Simulation summary

Nb4GaB2P [P-6m2, hexagonal]
functional: r2SCAN meta-GGA
nearest neighbours (Nb–B): 2.25 Å
nearest neighbours (Nb–P): 2.55 Å
nearest neighbours (Nb–Ga): 2.82 Å

CaGa2Sb2O7 [R32, rhombohedral]
functional: r2SCAN meta-GGA
electrons per atom (filled shells, Sb 5p): 1.6
band centre from the valence band top (filled shells, Sb 5p): -3.11 eV
electrons per atom (filled shells, O 2p): 5.0
band centre from the valence band top (filled shells, O 2p): -2.55 eV

KNaCuP2O7 [P21/c, monoclinic]
functional: r2SCAN meta-GGA
gap slope with pressure: 16.1 meV/GPa
theoretical gap slope with log volume: -0.60 eV
theoretical least direct gap slope with log volume: -0.67 eV
log moment slope with log volume: 0.03
hydrostatic bulk modulus: 37.2 GPa

SrTi(AsO4)2 [C2/m, monoclinic]
functional: r2SCAN meta-GGA
distance to the next valence band: 0.12 eV

Sc2Pt5Al [Pbam, orthorhombic]
functional: r2SCAN meta-GGA
absorption of a small sphere in water (400 to 700 nm): 11 μm²/μm³
absorption of a small sphere in water (700 to 1350 nm): 3.4 μm²/μm³

BeB2H6 [Ibam, orthorhombic]
functional: r²SCAN+rVV10
mean Bader charge (Be): 1.70 e
mean Bader charge (B): 1.03 e
mean Bader charge (H): -0.63 e

Fe9Rh7 [Pm-3m, cubic]
functional: r2SCAN meta-GGA
wavelength (dip in reflectance): 720 nm
reflectance (dip in reflectance): 52 %

Gd5Au2Sb [I4/mcm, tetragonal]
functional: r2SCAN meta-GGA
magnetisation: 2.15 T
spin polarisation at Fermi level: 35 %

CuAuAl4 [P4/mmm, tetragonal]
functional: r2SCAN meta-GGA
formation energy: -0.34 eV per atom

Fe2NiCu [Pmmm, orthorhombic]
functional: r2SCAN meta-GGA
net magnetic moment: 1.61 μB per atom

Ti4HgCdN2 [P-6m2, hexagonal]
functional: r2SCAN meta-GGA
states at the Fermi level per eV per atom of its element (Ti 3d): 0.79
states at the Fermi level per eV per atom of its element (Hg 5d): 0.030
states at the Fermi level per eV per atom of its element (Cd 4d): 0.015
states at the Fermi level per eV per atom of its element (N 2p): 0.044

Ag2HfTe3 [P21/m, monoclinic]
functional: HSE06 hybrid DFT
theoretical band gap: 0.71 eV

TaMoNi14 [P4/mmm, tetragonal]
functional: r2SCAN meta-GGA
mean Bader basin volume (Ta): 12.0 Å³
mean Bader basin volume (Mo): 12.7 Å³
mean Bader basin volume (Ni): 11.0 Å³

Mn2AlO6 [P-31m, trigonal]
functional: r²SCAN+U
resistivity times mean free path along worst axis: 37.1 ×10⁻¹⁶ Ω m²
spin polarisation of current: 100 %

BaCo(PO4)F [P212121, orthorhombic]
functional: r²SCAN+U shifted to the HSE06 gap
refractive index at 589 nm (along a): 1.72
refractive index at 589 nm (along b): 1.71
refractive index at 589 nm (along c): 1.72

CaCu2Ga2 [P4/nmm]
functional: r2SCAN meta-GGA
nearest neighbours (Cu–Ga): 2.43 Å
nearest neighbours (Ca–Cu): 3.16 Å

MgPd6Ga5 [Cmmm, orthorhombic]
functional: r2SCAN meta-GGA
interband ε2 (3 eV): 7.5
interband ε2 (5 eV): 7.5

K3Ce2ScSe6 [C2/m, monoclinic]
functional: r²SCAN+rVV10
energy above hull: 20 meV/atom
cohesive energy: 4.62 eV/atom
density: 4.32 g/cm³

ThIr2Ge2 [P4/nmm, tetragonal]
functional: r2SCAN meta-GGA
permittivity at 633 nm (ε1): 4.7
permittivity at 633 nm (ε2): 17

RbAgPdF5 [Imma, orthorhombic]
functional: r2SCAN meta-GGA
plasma frequency: 1.24 eV
rms Fermi velocity: 2.09 ×10⁵ m/s
resistivity times mean free path: 80.1 ×10⁻¹⁶ Ω m²
lowest plasma frequency: 0.27 eV
highest plasma frequency: 1.66 eV
resistivity times mean free path along best axis: 50.6 ×10⁻¹⁶ Ω m²

LaPdPtGe2 [P4/nmm, tetragonal]
functional: r2SCAN meta-GGA
volume: 19.5 Å³ per atom

Zr2Fe2Zn [Immm, orthorhombic]
functional: r2SCAN meta-GGA
mean Bader basin volume (Zr): 15.6 Å³
mean Bader basin volume (Fe): 17.5 Å³
mean Bader basin volume (Zn): 16.4 Å³

LaCuSn3 [Cmmm, orthorhombic]
functional: r2SCAN meta-GGA
width of hyperbolic range: 0.00 eV
mean interband ε2 from 800 to 2500 nm: 40

BaNiPtGe2 [I-4m2, tetragonal]
functional: r2SCAN meta-GGA
quadrupole coupling size (Ge): 31.2 MHz
highest NQR line (Ge): 5.19 MHz